Calculated properties

WC gives PtSbSe (space group P3m1, no. 156) (remark: doubtful: it includes the strain energy of another functional's geometry) a formation enthalpy of -0.4 eV per atom.